Computed values

r2SCAN+rVV10 gives BaZrO3 in its perovskite form (I4/mcm, stress-free) (remark: not checked against measurements) a mean barium–ligand distance of 2.960 Å, a Ba effective coordination number of 11.9, a mean zirconium–ligand distance of 2.098 Å and a Zr effective coordination number of 6.